Calculations on the reaction Ir(MeCp)(chd)* + O* → Ir(chd)* + cyclo[C(CH3)(O)CHCHCHCH]* on Ir(211) (chd: 1,3-cyclohexadiene) with harmonic transition-state theory on RPBE//rev-vdW-DF2 (remark: an adsorbate's ring lies on the surface, and has nearly left its metal; the saddle is only one stage's, and another may be higher; a much lower path may exist; DFT didn't follow the whole path) yield a log10(k_f/s⁻¹) at 200 °C, per site at unit coverages of -22.3, a log10(k_f/s⁻¹) at 300 °C, per site at unit coverages of -16.0 and a log10(k_f/s⁻¹) at 400 °C, per site at unit coverages of -11.6.
With harmonic transition-state theory on r2SCAN+rVV10//rev-vdW-DF2, we obtain for the conversion of adsorbed HCOOH to adsorbed CHOH plus adsorbed oxygen on Ru(0001) covered beforehand by 2.9 TMM per nm² (1.02 nm² cell, tmm: trimethylenemethane) (remark: the same calculation in rev-vdW-DF2 missed its lab check on clean surfaces' barriers; the barrier may be too high, as the path starts above the reactants' lowest state) a log₁₀ of the forward rate constant k_f (s⁻¹) at 200 °C of -0.2, a log₁₀ of the forward rate constant k_f (s⁻¹) at 300 °C of 2.2, a log₁₀ of the forward rate constant k_f (s⁻¹) at 400 °C of 3.9 and a common logarithm of the reaction probability per surface collision from the gas phase at 300 °C, layer blocking not included of -8.1.
With harmonic transition-state theory on rev-vdW-DF2, we obtain for the reaction Al(CH3CH(CH2)CH3)Br2* → Al(CH3CH(CH2)CH3)Br* + Br* on Al-terminated D023-ZrAl3(110) (remark: this method missed its lab check on barriers) a log₁₀ of the forward rate constant k_f (s⁻¹) at 200 °C of 12.1, a log₁₀ of the forward rate constant k_f (s⁻¹) at 300 °C of 12.2, a log₁₀ of the forward rate constant k_f (s⁻¹) at 400 °C of 12.2, a log10 of the reverse rate constant in s⁻¹ at 300 °C, per site at unit coverages of 10.7 and a log10 of the fraction of gas-phase collisions with the surface that lead to reaction at 300 °C of 0.0.
With harmonic transition-state theory on RPBE//rev-vdW-DF2, we obtain for CH₃CH₂OH* → CH₃CH₂O* + H* on Mo(110) already carrying 5.3 × 10¹⁴ I adatoms/cm² (periodic surface cell of 1.12 square nanometres) (remark: the layer rearranges into a higher form than its reference, and a lower one may exist; the reactant is unbound in this method, so this means little) a log₁₀ of the forward rate constant k_f (s⁻¹) at 200 °C of 8.3, a log₁₀ of the forward rate constant k_f (s⁻¹) at 300 °C of 9.1 and a log₁₀ of the forward rate constant k_f (s⁻¹) at 400 °C of 9.7.
With harmonic transition-state theory on r2SCAN+rVV10//rev-vdW-DF2, we obtain for the dissociation of adsorbed SiBrCl₂ into adsorbed SiBrCl and adsorbed Cl on the Si-terminated (021) surface of ZrSi₂ (c < a < b setting) (remark: the same calculation in rev-vdW-DF2 missed its lab check on barriers; the barrier may be too low, as DFT didn't follow the whole path) a log₁₀ of the forward rate constant k_f (s⁻¹) at 200 °C of 8.1, a log₁₀ of the forward rate constant k_f (s⁻¹) at 300 °C of 8.8, a log₁₀ of the forward rate constant k_f (s⁻¹) at 400 °C of 9.4 and a log10 of the reverse rate constant in s⁻¹ at 300 °C, per site at unit coverages of 2.3.
With harmonic transition-state theory on rev-vdW-DF2, we obtain for the reaction Hf(MeCp)* → Hf* + (MeCp)* on Si-terminated HfSi(210) (axes b < c < a) (remark: this method missed its lab check on barriers; a much lower path may exist) a log₁₀ of the forward rate constant k_f (s⁻¹) at 200 °C of -8.2, a log₁₀ of the forward rate constant k_f (s⁻¹) at 300 °C of -4.5, a log₁₀ of the forward rate constant k_f (s⁻¹) at 400 °C of -1.9 and a log10 of the reverse rate constant in s⁻¹ at 300 °C, per site at unit coverages of 9.1.
Calculations on the reaction HfH(NH2)* → HfH* + NH2* on Hf/N-terminated HfN(100) with harmonic transition-state theory on optB88-vdW//rev-vdW-DF2 (remark: the same calculation in rev-vdW-DF2 missed its lab check on barriers) yield a log₁₀ of the forward rate constant k_f (s⁻¹) at 200 °C of -1.3, a log₁₀ of the forward rate constant k_f (s⁻¹) at 300 °C of 1.1, a log₁₀ of the forward rate constant k_f (s⁻¹) at 400 °C of 2.8 and a log10 of the reverse rate constant in s⁻¹ at 300 °C, per site at unit coverages of 12.6.
Calculations on *SiHOCH(CH₃)₂ → *SiOCH(CH₃)₂ + *H on the Si/Ti-terminated Ti₅Si₃(0001) facet with harmonic transition-state theory on optB88-vdW//rev-vdW-DF2 (remark: the same calculation in rev-vdW-DF2 missed its lab check on barriers; the program warned about an electronic state; the barrier may be too low, as DFT didn't follow the whole path) yield a log₁₀ of the forward rate constant k_f (s⁻¹) at 200 °C of 5.7, a log₁₀ of the forward rate constant k_f (s⁻¹) at 300 °C of 7.0, a log₁₀ of the forward rate constant k_f (s⁻¹) at 400 °C of 7.9 and a log10 of the reverse rate constant in s⁻¹ at 300 °C, per site at unit coverages of 1.7.
With harmonic transition-state theory on rev-vdW-DF2, we obtain for the reaction Al(CH3CH(CH2)CH3)2I* → Al(CH3CH(CH2)CH3)I* + CH3CH(CH2)CH3* on Al/Cu-terminated η2-CuAl(001) (axes b < c < a) (remark: this method missed its lab check on barriers; no saddle was found on the path) a log₁₀ of the forward rate constant k_f (s⁻¹) at 200 °C of 12.6, a log₁₀ of the forward rate constant k_f (s⁻¹) at 300 °C of 12.8, a log₁₀ of the forward rate constant k_f (s⁻¹) at 400 °C of 12.9, a log10 of the reverse rate constant in s⁻¹ at 300 °C, per site at unit coverages of 10.3 and a log10 of the fraction of gas-phase collisions with the surface that lead to reaction at 300 °C of 0.0.
Calculations on the reaction Ni(CH2CHCH2)(Cp)* → Ni(CH2CHCH2)* + (Cp)* on Al/Ni-terminated NiAl(110) precovered with 10.7 H per nm² (periodic surface cell of 0.94 square nanometres) with harmonic transition-state theory on RPBE//rev-vdW-DF2 (remark: a lower path may have been missed; DFT didn't follow the whole path; may be too fast, as any rise to the separated fragments isn't counted; the reactant is unbound in this method, so this means little) yield a log₁₀ of the forward rate constant k_f (s⁻¹) at 200 °C of 0.8, a log₁₀ of the forward rate constant k_f (s⁻¹) at 300 °C of 2.9 and a log₁₀ of the forward rate constant k_f (s⁻¹) at 400 °C of 4.3.
With harmonic transition-state theory on r2SCAN+rVV10//rev-vdW-DF2, we obtain for the reaction Al(N(CH3)2)3* → Al(N(CH3)2)2* + N(CH3)2* on Al/Ru-terminated RuAl(110) (remark: the same calculation in rev-vdW-DF2 missed its lab check on barriers; the slab's lower magnetic state isn't used) a log₁₀ of the forward rate constant k_f (s⁻¹) at 200 °C of 6.7, a log₁₀ of the forward rate constant k_f (s⁻¹) at 300 °C of 7.9, a log₁₀ of the forward rate constant k_f (s⁻¹) at 400 °C of 8.8, a log10 of the reverse rate constant in s⁻¹ at 300 °C, per site at unit coverages of 10.0 and a log10 of the fraction of gas-phase collisions with the surface that lead to reaction at 300 °C of 0.0.
With harmonic transition-state theory on rev-vdW-DF2, we obtain for the reaction Sc(acac)3* → Sc(acac)2* + acac* on Al/Sc-terminated Al3Sc(111) precovered with 2.5 CH3CH(CH2)CH3 per nm² (2.03 nm² cell, acac: acetylacetonate) (remark: this method missed its lab check on clean surfaces' barriers; the layer rearranges into a higher form than its reference, and a lower one may exist; no saddle, and the path may rise further; may be too fast, as any rise to the separated fragments isn't counted) a log₁₀ of the forward rate constant k_f (s⁻¹) at 200 °C of -7.1, a log₁₀ of the forward rate constant k_f (s⁻¹) at 300 °C of -3.5, a log₁₀ of the forward rate constant k_f (s⁻¹) at 400 °C of -0.9 and a common logarithm of the reaction probability per surface collision from the gas phase at 300 °C, layer blocking not included of -6.5.